According to revPBE, alpha-tungsten monoboride has a DOS within ~0.4 eV of E$_{F}$ of 0.322 states/eV per atom.